When BiSb11 in Cm is calculated with r²SCAN+rVV10, the electronic density of states at the Fermi level N(E_F) is 0.036 per eV per atom. When monoclinic calcium lanthanum scandium oxide (CaLa₇Sc₈O₂₄) in Pm, No. 6 is calculated with r2SCAN, the hydrostatic bulk modulus is 163 GPa. When KNa2NpO4 in Fmmm is calculated with r2SCAN, the electron density-of-states effective mass is 18 m_e, the N_C (300 K) is 1.9e+21 per cm³, the energy distance to the next-lowest conduction band with the same spin orientation is 0.03 eV, the hole eff. mass is 13 m_e, the hole DOS effective mass is 13 m_e and the N_V (300 K) is 1.2e+21 per cm³. When orthorhombic CaCrSi₂O₆ in Pbca, No. 61 is calculated with r²SCAN+U shifted to the HSE06 gap, the refractive index along the a axis at 589 nm is 1.70, the refractive index along the b axis at 589 nm is 1.70 and the n_c(589 nm) is 1.68. We ran r²SCAN+rVV10 on Cu2SnCl6 in R3 and found that its volume per atom is 23 Å^3/atom. We ran r2SCAN on ErPd3S4 in Pm-3n and found that its electronic density of states at the Fermi level N(E_F) is 0.42 per eV per atom. We ran r2SCAN on monoclinic potassium manganese chromium sulfide (K₂MnCr₂S₆) in C2/m, No. 12 and found that its average volume of potassium atoms by Bader partitioning is 21.2 Å³, its average volume of manganese atoms by Bader partitioning is 9.3 Å³, its average volume of chromium atoms by Bader partitioning is 9.7 Å³ and its average volume of sulfur atoms by Bader partitioning is 26.9 Å³. We ran r2SCAN on monoclinic titanium nickel phosphide (Ti₃Ni₇P₄) in C2/m, No. 12 and found that its electron occupation of the 3d subshell per titanium atom is 3.0, its E_F-referenced center of mass of the occupied Ti 3d partial DOS is -2.56 eV, its electron occupation of the 3d subshell per nickel atom is 8.8, its E_F-referenced center of mass of the occupied Ni 3d partial DOS is -2.62 eV, its electron occupation of the 3p subshell per phosphorus atom is 3.9 and its E_F-referenced center of mass of the occupied P 3p partial DOS is -5.54 eV. When tetragonal calcium nickel palladium arsenide (Ca₂NiPd₃As₄) in P4̄m2, No. 115 is calculated with r2SCAN, the Ca-3d N(E_F) per eV per Ca atom is 0.27, the Ni-3d N(E_F) per eV per Ni atom is 0.95, the Pd-4d N(E_F) per eV per Pd atom is 0.28, the As-4s N(E_F) per eV per As atom is 0.046 and the As-4p N(E_F) per eV per As atom is 0.42. When alpha-GeTe is calculated with r²SCAN+rVV10, the splitting of the top two valence bands is 1.48 eV. When triclinic C₁₀H₁₄O₃Se in P1̄, No. 2 is calculated with HSE06, the calculated direct band gap is 4.76 eV and the calculated E_g^SOC is 4.70 eV. When BaHfSe3 in P63/mmc is calculated with r²SCAN+rVV10, the reflectance at a wavelength of 450 nm is 34 %, the reflectance at a wavelength of 550 nm is 27 %, the reflectance at a wavelength of 633 nm is 24 % and the reflectance at a wavelength of 650 nm is 23 %. When monoclinic rubidium thallium mercury telluride (RbTlHgTe₂) in P2/c, No. 13 is calculated with r²SCAN+rVV10, the EFG V_zz (Te) is 46.3 ×10²¹ V/m² and the tellurium electric field gradient (EFG) asymmetry parameter is 0.37. We ran r2SCAN on cubic strontium aluminum ruthenium oxide (Sr₂AlRuO₆) in Fm3̄m, No. 225 and found that its EFG V_zz (O) is 7.98 ×10²¹ V/m², its oxygen electric field gradient (EFG) asymmetry parameter is 0.04, its magnitude of the O quadrupole coupling constant is 4.94 MHz and its highest zero-field quadrupole resonance frequency of the O nuclei is 1.48 MHz. When trigonal actinium silver molybdenum oxide (AcAgMo₂O₈) in P3̄m1, No. 164 is calculated with r2SCAN, the m_e* is 4.70 m_e. When tetragonal intermetallic TiMnAu₄ in P4/mmm, No. 123 is calculated with r2SCAN, the absorption cross section per unit volume of a small sphere in water from 400 to 700 nm is 14 μm²/μm³ and the absorption cross section per unit volume of a small sphere in water from 700 to 1350 nm is 5.8 μm²/μm³. We ran r2SCAN on monoclinic strontium cerium osmium oxide (Sr₂CeOsO₆) in P2₁/c, No. 14 and found that its average net Bader charge per Sr atom is 1.62 e, its average net Bader charge per Ce atom is 2.23 e, its average net Bader charge per Os atom is 2.09 e and its average net Bader charge per O atom is -1.26 e. We ran r2SCAN on tetragonal intermetallic SrTiPt in P4/nmm, No. 129 and found that its real part of the relative permittivity at 633 nm is 2.0 and its imaginary part of the dielectric constant at a wavelength of 633 nm is 14. When hexagonal cobalt gold sulfide (CoAuS₂) in P6₃/mmc, No. 194 is calculated with r2SCAN, the electron mass m* in the basal (ab) plane is 0.72 m_e and the electron effective mass along [001] is 0.40 m_e. When rhombohedral Ta₂CSe₂ in R3̄m, No. 166 is calculated with r²SCAN+rVV10, the plasma energy is 3.32 eV, the rms band velocity at the Fermi level is 6.61 ×10⁵ m/s, the ρλ is 30.9 ×10⁻¹⁶ Ω m², the smallest principal plasma frequency is 1.15 eV, the highest plasma frequency ω_p in any direction is 3.98 eV and the ρλ along the most favorable axis is 21.5 ×10⁻¹⁶ Ω m². Measurements on Ni (Fm-3m) find a saturation magnetisation of 0.609 T (300 K). We ran r²SCAN + SOC on fcc Ni and found that its total spin magnetisation (μ₀M_spin) is 0.79 T. When triclinic C₉H₁₀Br₂O in P1̄, No. 2 is calculated with r²SCAN+rVV10, the C45 is 0.9 GPa, the C46 is -1.8 GPa and the C56 is -0.7 GPa. We ran r2SCAN on hexagonal intermetallic Ti₅ZnAl₃ in P6₃/mcm, No. 193 and found that its ρλ product along the least favorable axis is 42.6 ×10⁻¹⁶ Ω m². We ran r2SCAN on hexagonal scandium rhodium indium germanide (Sc₃RhIn₃Ge₂) in P6̄2m, No. 189 and found that its absorption cross section per unit volume of a small sphere in water from 400 to 700 nm is 9.5 μm²/μm³ and its absorption cross section per unit volume of a small sphere in water from 700 to 1350 nm is 3.7 μm²/μm³. We ran r²SCAN+rVV10 on trigonal sodium barium lanthanum bromide (NaBaLaBr₆) in P3̄1c, No. 163 and found that its average net Bader charge per Na atom is 0.87 e, its average net Bader charge per Ba atom is 1.60 e, its average net Bader charge per La atom is 2.03 e and its average net Bader charge per Br atom is -0.75 e. We ran r2SCAN on cubic zirconium iron boride (Zr₂Fe₂₁B₆) in Fm3̄m, No. 225 and found that its EFG V_zz (Zr) is 0.00 ×10²¹ V/m², its EFG V_zz (B) is 0.38 ×10²¹ V/m², its boron electric field gradient (EFG) asymmetry parameter is 0.00, its magnitude of the B quadrupole coupling constant is 0.371 MHz and its highest zero-field quadrupole resonance frequency of the B nuclei is 0.185 MHz. We ran r²SCAN+rVV10 on C17H11Cl2CuN3 in P-1 and found that its shortest C–H distance is 1.08 Å, its shortest C–N distance is 1.32 Å, its closest C–C contact distance is 1.37 Å, its shortest Cu–N distance is 1.94 Å and its shortest Cu–Cl distance is 2.26 Å. When Rb2NbBr2Cl4 in I4/mmm is calculated with HSE06, the calculated direct band gap is 1.33 eV. We ran r²SCAN+rVV10 on cubic potassium telluride (K₂Te) in Fm3̄m, No. 225 and found that its calculated direct band gap is 2.60 eV and its calculated E_g^SOC is 2.33 eV. We ran r2SCAN on BaMg11Ag in C2/m and found that its plasma energy is 4.07 eV, its rms band velocity at the Fermi level is 5.78 ×10⁵ m/s, its ρλ is 19.0 ×10⁻¹⁶ Ω m², its smallest principal plasma frequency is 3.63 eV, its highest plasma frequency ω_p in any direction is 4.63 eV and its ρλ along the most favorable axis is 15.9 ×10⁻¹⁶ Ω m². We ran r2SCAN on hexagonal intermetallic YSc₂Mg₆ in P6/mmm, No. 191 and found that its average volume of yttrium atoms by Bader partitioning is 26.7 Å³, its average volume of scandium atoms by Bader partitioning is 23.6 Å³ and its average volume of magnesium atoms by Bader partitioning is 18.2 Å³. When orthorhombic SrBiO₂Br in Cmcm, No. 63 is calculated with r²SCAN + SOC, the magnitude of the valence-band spin splitting is 0.00 meV, the valence-band spin-splitting coefficient α is 0.00 eV Å, the magnitude of the conduction-band spin splitting is 0.00 meV and the coefficient α of the linear-in-k spin splitting in the conduction band is 0.00 eV Å.